Simulation summary

PBEsol gives anti-site disordering in Zr₃Al in Pm3̄m, #221 (long-range order parameter S = 0.00, with 1 fully ordered and 0 fully disordered) (remark: a cell changed shape, which a film might not allow) a minimum interatomic distance r_min for Al-Al pairs of 2.75 Å, a shortest Al–Zr distance of 2.74 Å and a minimum interatomic distance r_min for Zr-Zr pairs of 2.81 Å.